Simulation summary

- Fe2Zn2OTe3 [C222]: DFT-r2SCAN (remark: doubtful: it relaxed to a cell whose proportions differ from the given one's by over 8%) volume 23 Å³/atom